Calculated properties

One impact of a neutral 35 eV Ar atom on reconstructed F-terminated a-Al₂O₃ surface (normal incidence, aimed 0.1 Å from the highest Al atom, on a line passing 0.84 Å from an F 1.3 Å above the top and 0.10 Å from an Al at the top, slab at 0 K, at the moment of greatest force on the projectile) was studied in r2SCAN+rVV10 on r2SCAN geometries (remark: not checked against measurements; one trajectory, not a mean; a learned potential made the glass), where its E_pot relative to the resting slab plus the isolated projectile equals 8.79 eV.